Computed values

r2SCAN gives B6 Ba3 Ge2 O16 (P-1, triclinic) a vibrational free energy (50 K) of 99 meV/atom, a vibrational free energy (100 K) of 97 meV/atom, a vibrational free energy (200 K) of 89 meV/atom, a vibrational free energy (298 K) of 76 meV/atom, a vibrational free energy (600 K) of 4 meV/atom and a vibrational free energy (1000 K) of -140 meV/atom.
r2SCAN+rVV10 gives Cr1 Cu2 S4 (P-42m, tetragonal) a vibrational free energy (50 K) of 46 meV/atom, a vibrational free energy (100 K) of 43 meV/atom, a vibrational free energy (200 K) of 28 meV/atom, a vibrational free energy (298 K) of 5 meV/atom, a vibrational free energy (600 K) of -108 meV/atom and a vibrational free energy (1000 K) of -315 meV/atom.
r2SCAN predicts that B2 Li3 O6 Sc1 (P2_1/c, monoclinic) has a vibrational free energy (50 K) of 96 meV/atom, a vibrational free energy (100 K) of 95 meV/atom, a vibrational free energy (200 K) of 90 meV/atom, a vibrational free energy (298 K) of 79 meV/atom, a vibrational free energy (600 K) of 14 meV/atom and a vibrational free energy (1000 K) of -123 meV/atom.
r2SCAN predicts that La5Sn2O12 (C2/m) has a vibrational free energy (50 K) of 52 meV/atom, a vibrational free energy (100 K) of 50 meV/atom, a vibrational free energy (200 K) of 38 meV/atom, a vibrational free energy (298 K) of 18 meV/atom, a vibrational free energy (600 K) of -84 meV/atom and a vibrational free energy (1000 K) of -276 meV/atom.